Computed values

With mTASK, we obtain for In2GaBP4 in P1 a theoretical band gap of 1.22 eV. Calculations on MgCu2Ga in I-4m2, #119 with DFT (r2SCAN) yield an E_form of -0.08 eV/atom.